DFT results

## CoNi2Pt3Cu6 in C2/m
DFT (PBEsol) results
volume: 12.3 Å³ per atom